First-principles data

Crystal; System; Functional; Remark; Core-level Mg 2p3/2 binding-energy shift relative to Mg bonded to 10 C in gaseous MgCp2 [eV]
hydroxylated MgO(111), with 13.1 bridging OH per nm²; "Mg atom (in C5H5MgO3; bonded to C, and to 3 O of the surface) of the adsorbed product of the step O-Mg(C5H5)* + O3 → O-Mg(C5H5O3)* (earlier: MgCp2 binds at O-H and loses Cp as CpH), coverage 1.09 per nm²"; HSE06 ΔSCF on r2SCAN+rVV10 geometries; "not checked against measurements; the product may have lower forms"; -4.45